| formula | space group | method | near-Fermi-level density of states (DOS, window half-width ≈ 0.2 eV) [states/eV per atom] | Fermi-surface average of vF [10⁵ m/s] |
|---|---|---|---|---|
| lithium platinum antimonide (Li₂PtSb) | F-43m | PBE | 0.313 | 8.119 |